Simulation summary

Calculations on the (100) surface of KH2NiPO5 (Pmn21) (11.0 Å film) with HISS yield an ionization potential of 7.42 eV.
With LAK, we obtain for zinc blende BeO (110) (5.4 Å thick film) an ionization potential of 7.64 eV.